Q: What does PBEsol+DMFT give for TiRuO<sub>4</sub> (C2/m, #12)?
A: The computed band-gap energy is 0.00 eV.

Q: What does HSEsol give for PtP<sub>2</sub> (Pa-3, #205) (on the lattice of PtAs2)?
A: The computed band-gap energy is 0.75 eV.

Q: What does HSE06 give for Cs<sub>3</sub>Au<sub>2</sub>I (C2/c, #15)?
A: The computed band-gap energy is 3.39 eV.

Q: What does PBEsol give for InB<sub>6</sub>N<sub>4</sub>As<sub>3</sub> (Imm2, #44) (-1.6% biaxial strain in the (010) plane)?
A: The computed band-gap energy is 0.00 eV.

Task: estimate the HSE06@PBE result for BaPbHf<sub>2</sub>O<sub>6</sub> (Pmm2, #25) (+2.25% shear strain between [001] and [010]).
Answer: computed band-gap energy 4.97 eV

Task: estimate the HSE06 result for Ba2Al2P2O (I4/mmm) (on the lattice of Ba2Sc2P2O).
Answer: computed band-gap energy 0.00 eV

Task: estimate the mTASK result for PbRuO<sub>3</sub> (P2<sub>1</sub>/m, #11) (at 4 GPa).
Answer: computed band-gap energy 0.62 eV

Q: What does rSCAN give for AlPGeS (P3m1, #156) (on the lattice of AlPSiS)?
A: The computed band-gap energy is 1.27 eV.

Task: estimate the DD-RSH-CAM result for C<sub>8</sub>H<sub>4</sub>N<sub>2</sub> (P2<sub>1</sub>/c, #14) (at 0.5 GPa).
Answer: computed band-gap energy 5.77 eV

Task: estimate the HSE06 result for PbGe<sub>4</sub>SiN<sub>8</sub> (I-4, #82) (-1.6% uniaxial strain along [001]).
Answer: computed band-gap energy 2.77 eV

Task: estimate the LC-ωPBE result for NaLiHgTe<sub>2</sub> (I-4m2, #119).
Answer: computed band-gap energy 5.34 eV

Q: What does DD-RSH-CAM give for GeBr<sub>3</sub> (R-3, #148) (on the lattice of GeI3)?
A: The computed band-gap energy is 5.95 eV.

Q: What does PBEsol give for ordered Hf<sub>0.5</sub>Ti<sub>0.5</sub>Au (C2/m, #12) (+3.6% uniaxial strain along [100])?
A: The computed band-gap energy is 0.00 eV.

Q: What does r2SCAN give for Al<sub>4</sub>NP<sub>2</sub>As (P3m1, #156)?
A: The computed band-gap energy is 0.18 eV.

Task: estimate the PBEsol result for ZnN6 (C2) (-2% biaxial strain in the (001) plane).
Answer: computed band-gap energy 3.23 eV

Task: estimate the HSE06 result for WIr (Cmmm) (+1.5% shear strain between [001] and [100]).
Answer: computed band-gap energy 0.00 eV